r²SCAN gives Pd₃Mg₄As (space group #166) a states at the Fermi level per eV per atom of its element (Pd 4d) of 0.18, a states at the Fermi level per eV per atom of its element (As 4s) of 0.036 and a states at the Fermi level per eV per atom of its element (As 4p) of 0.41.
r2SCAN+rVV10 gives BiSn₂Te (space group #141) a permittivity at 633 nm (ε1) of -29 and a permittivity at 633 nm (ε2) of 31.